Compound & Space group & Case & Functional & Remark & Result \\
\hline
anatase TiO2 with 2 Gd for Ti and 1 O vacancy in 16 formula units & - & lowest arrangement found, stress-free & DFT (PBEsol) & the same calculation in r2SCAN+rVV10 missed its lab check; the rutile cell is partly reconstructed; the rutile cell can't hold a distortion that may lower it; the anatase cell is probably only metastable; these methods wrongly put other TiO2 phases below rutile & energy relative to rutile -49.0 meV per formula unit \\
B4 zinc oxide & - & complex formed by a nitrogen-for-oxygen substitution and a copper-for-zinc substitution, charge 0, spin 1, about C1 symmetry, nucleus: Cu with 1 N at 1.82 Å and 3 O at 1.98 to 2.02 Å, part of the defect and with the most spin & DD-PBE0 on HSE06 geometries & transition-metal guests' couplings missed their lab check; the orbital term is left out, and may be large & axial hyperfine parameter b of copper-63 (A∥ = a_iso + 2b) 138 MHz \\
cubic CoSi (cobalt monosilicide) & P213 & freestanding 1.1 nm (100) film, 20 atomic layers, both faces Co/Si-terminated and cut 0.87 Å above the next Co/Si layer, with 5.2 O atoms/nm² adsorbed in an ordered layer on the top face, 300 K, current along the less conductive in-plane <100> axis & r2SCAN meta-GGA & not checked against measurements; magnetic here, unlike the bulk, perhaps spuriously; for the clean film: functionals differ widely on its moments & ballistic conductance relative to the clean film along the same crystal direction 0.894 \\
5L-WSe2 in the AbA-BcB-AbA-BcB-AbA configuration & - & sites lettered from the bottom, anions in capitals & HSE06 on r²SCAN+rVV10 geometries & not checked against measurements & site-averaged electrostatic potential difference φ_2 − φ_1 (layers indexed bottom to top) -36.0 mV; site-averaged electrostatic potential difference φ_3 − φ_2 (layers indexed bottom to top) 44.2 mV; site-averaged electrostatic potential difference φ_4 − φ_3 (layers indexed bottom to top) -44.2 mV; site-averaged electrostatic potential difference φ_5 − φ_4 (layers indexed bottom to top) 36.0 mV \\